Calculated properties

tetragonal Sn2NiCoNb2 in P-4m2, tetragonal / r2SCAN / computed bandgap 0.00 eV